First-principles data

Calculations on Cl substituting for O (2-fold site) in ZnP2O4H4 (Pmma) (1 in 16) with HSE06+D3(BJ) yield a substitutional energy of 4.5 eV.

Calculations on Cu on the Pd site (next to 8 Ag and 4 Pd) in monoclinic Ag5Pd4 (C2/m) (substituted fraction x = 1/16) with DFT (r2SCAN) yield a substitutional energy of 0.2 eV.

With MACE-MPA-0 (machine-learned potential), we obtain for Al on the Ga site (8-fold site) in orthorhombic Ga3Pt4YLa2 (C222) (substituted fraction x = 1/9) (remark: doubtful) a substitutional energy of -0.1 eV.

With hybrid DFT (HSE06), we obtain for Lu on the Y site (next to 6 Zn) in hexagonal SnZnY (P63/mmc) (substituted fraction x = 1/12) a substitutional energy of 0.4 eV.